First-principles data

Compound; Symmetry; Method; Shear modulus [GPa]; Young's modulus of elasticity [GPa]
Zr2CuAl5; Pbam, orthorhombic; DFT (r2SCAN); 88; 210